According to DFT (PBEsol), a P_O center in bixbyite indium oxide (space group Ia-3) (charge state +1, P relaxed off-center) has a smallest eigenvalue of the on-site force-constant matrix of P of 9.2 eV/Å², a P self-force constant in the principal direction of intermediate stiffness of 19.1 eV/Å² and a P self-force constant along the stiffest principal axis of 23.8 eV/Å².
According to DFT (r2SCAN), P on O's site in α-Al2O3 (space group R-3c) (neutral, 1 unpaired electron) has a smallest eigenvalue of the on-site force-constant matrix of P of 9.5 eV/Å², a P self-force constant in the principal direction of intermediate stiffness of 28.5 eV/Å² and a P self-force constant along the stiffest principal axis of 40.1 eV/Å².
At the DFT (r2SCAN) level, P on B's site in cubic BAs (space group F-43m) (neutral) (remark: rough, as its electronic state depends on the k-points) shows a smallest eigenvalue of the on-site force-constant matrix of P of 12.7 eV/Å², a P self-force constant in the principal direction of intermediate stiffness of 12.7 eV/Å² and a P self-force constant along the stiffest principal axis of 14.0 eV/Å².
According to hybrid DFT (HSE06), a P_i center in zincblende silicon carbide (in the q = +5 charge state) has a smallest eigenvalue of the on-site force-constant matrix of P of 20.2 eV/Å², a P self-force constant in the principal direction of intermediate stiffness of 34.7 eV/Å² and a P self-force constant along the stiffest principal axis of 37.1 eV/Å².
According to DFT (PBEsol), a P_N center in β-silicon nitride (6h N site, charge +1, 1 unpaired electron) (remark: its small supercell probably lowers the symmetry; rough, as an atom is too loosely held to be harmonic) has a smallest eigenvalue of the on-site force-constant matrix of P of 1.6 eV/Å², a P self-force constant in the principal direction of intermediate stiffness of 27.1 eV/Å² and a P self-force constant along the stiffest principal axis of 31.4 eV/Å².
According to DFT (r2SCAN), a P_Ga center in gallium arsenide (GaAs) (defect charge +1, spin magnetic moment 1 μ_B) has a smallest eigenvalue of the on-site force-constant matrix of P of 7.6 eV/Å², a P self-force constant in the principal direction of intermediate stiffness of 7.6 eV/Å² and a P self-force constant along the stiffest principal axis of 8.8 eV/Å².
According to DFT (r2SCAN), a P_O center in indium gallium zinc oxide (ZnInGaO4) (space group R3m) (ordered model, O site coordinated by 3 Ga and 1 Zn, charge state -1) has a smallest eigenvalue of the on-site force-constant matrix of P of 12.7 eV/Å², a P self-force constant in the principal direction of intermediate stiffness of 22.2 eV/Å² and a P self-force constant along the stiffest principal axis of 22.2 eV/Å².
According to hybrid DFT (HSE06), a P_O center in wurtzite beryllium oxide (space group P6_3mc) (in the q = -1 charge state) has a smallest eigenvalue of the on-site force-constant matrix of P of 29.9 eV/Å², a P self-force constant in the principal direction of intermediate stiffness of 30.0 eV/Å² and a P self-force constant along the stiffest principal axis of 30.0 eV/Å².